{"formula": "Ga5InP2As4", "sg": "Pmm2, no. 25", "case": "Ga-site Hg (HgGa) (site 1 of 5), 1/10 substitution", "xc": "r²SCAN", "theoretical maximum bandgap in the neighbourhood of the Fermi energy [eV]": 0.813, "theoretical ε(lowest unoccupied) − ε(highest occupied) [eV]": 0.000}
{"formula": "K2Mg2Si2O7", "sg": "P-31m", "case": "(10-10) surface, 13.2 Å film", "xc": "SOGGA", "remark": "doubtful: it includes the strain energy of another functional's geometry", "surface energy σ [J m-2]": 0.8}